First-principles data

Calculations on BaP2O6 [P-31m] with DFT (PBEsol) yield an incompressibility of 145 GPa.

With SevenNet-l3i5 (machine-learned potential), we obtain for the magnesium lanthanum zinc germanide MgLaZn2Ge2 [P-3m1] an incompressibility of 60 GPa.

Calculations on the cadmium indium gallium oxide Cd2In3GaO8 [R-3m] with PET-OMAD-S (machine-learned potential) yield an incompressibility of 142 GPa.

Calculations on PtPd3Ti2Zr2Si4 [Fmm2] with DFT (PBEsol) yield an incompressibility of 159 GPa.

Calculations on ZnHg2MgCd2S6 [Cm] with SevenNet-0 (machine-learned potential) yield an incompressibility of 52 GPa.

With hybrid DFT (HSE06), we obtain for intermetallic Pt3Pd2 [P-3m1] an incompressibility of 236 GPa.

Calculations on Pb3ZnSTe3 [Amm2] with PET-OMAD-S (machine-learned potential) yield an incompressibility of 34 GPa.

Calculations on Al2SeSI2 [P-1] with BEEF-vdW yield an incompressibility of 8 GPa.

With DFT (PBEsol), we obtain for intermetallic LaY3Co4 [Imm2] an incompressibility of 86 GPa.

With DFT (PBEsol), we obtain for the yttrium scandium aluminum nitride Y2Sc2AlN5 [Immm] an incompressibility of 189 GPa.

Calculations on Pd3AgAu2O6 [P2/m] with DFT (PBEsol) yield an incompressibility of 152 GPa.

With DFT (PBEsol), we obtain for the strontium copper cobalt silicide Sr2CuCoSi2 [P-4m2] an incompressibility of 28 GPa.

Calculations on the magnesium zinc thallium fluoride MgZnTl2F6 [Fm-3m] with PET-MAD-S 1.6 (machine-learned potential) yield an incompressibility of 78 GPa.

Calculations on the yttrium scandium gallium nitride Y3Sc2GaN6 [P3m1] with PET-OMat-S (machine-learned potential) yield an incompressibility of 169 GPa.

With DFT (PBEsol), we obtain for PbThNa2SeS3 [Pm] an incompressibility of 39 GPa.

With GFN1-xTB (tight binding), we obtain for PbGeSi6 [Amm2] an incompressibility of 62 GPa.

With PET-MAD-S 1.6 (machine-learned potential), we obtain for the aluminum vanadium oxide AlVO4 [Fd-3m] an incompressibility of 199 GPa.

With hybrid DFT (HSE06), we obtain for Ga4InP3As2 [I-4m2] an incompressibility of 77 GPa.

With PET-OMat-S (machine-learned potential), we obtain for ordered Ta0.5Nb0.5Mo [Pm] an incompressibility of 216 GPa.

With DFT (PBEsol), we obtain for Al2In2AsSb3 [P3m1] an incompressibility of 51 GPa.

Calculations on InCuSO [C2/m] with AM05 yield an incompressibility of 86 GPa.

With EAM (force field), we obtain for intermetallic Ta2W2Mo [I4mm] an incompressibility of 244 GPa.

With MACE-MPA-0 (machine-learned potential), we obtain for the indium hafnium oxide In4HfO8 [C2/m] an incompressibility of 118 GPa.

With DFT (PBEsol), we obtain for YRbSTe [R3m] an incompressibility of 37 GPa.